Calculated properties

r²SCAN run on Au2S (aurous sulfide) [Pn-3m], ε_[111] = -0.8%, uniaxial finished: energy relative to the unstrained structure = 0.088 meV atom⁻¹, σ_uniaxial (tensile > 0) = -0.141 GPa
optPBE-vdW run on ordered AlP0.5Sb0.5 [P-4m2], (110) biaxial strain, ε_∥ = +2%, ε_⊥ = 0 finished: energy relative to the unstrained structure = 8.388 meV atom⁻¹, average in-plane stress (tensile positive) = 2.578 GPa